{"compound": "As3Se2SCl3", "space_group": "R3", "method": "PBEsol+D3", "mean atomic volume [Å^3/atom]": 22}
{"compound": "La2CuPd5Ni4", "space_group": "Cmmm", "method": "DFT (PBEsol)", "mean atomic volume [Å^3/atom]": 16}
{"compound": "Nb3VTe8", "space_group": "R-3m", "method": "rVV10", "remark": "not the ground state", "mean atomic volume [Å^3/atom]": 28}
{"compound": "GdDyV2O8", "space_group": "I-4m2", "method": "DFT (PBEsol)", "mean atomic volume [Å^3/atom]": 13}
{"compound": "ordered In1.5Al0.5NP", "space_group": "Cm", "method": "PET-OMAD-S (machine-learned potential)", "mean atomic volume [Å^3/atom]": 19}
{"compound": "SrMg4Ag2", "space_group": "P4_2/mnm", "method": "DFT (PBEsol)", "mean atomic volume [Å^3/atom]": 23}
{"compound": "Nb2Sn3S7Se3", "space_group": "Cm", "method": "r2SCAN+D3(BJ)", "mean atomic volume [Å^3/atom]": 24}
{"compound": "ordered Ta0.5Nb0.5FeCoGa", "space_group": "P-4m2", "method": "DFT (PBEsol)", "mean atomic volume [Å^3/atom]": 13}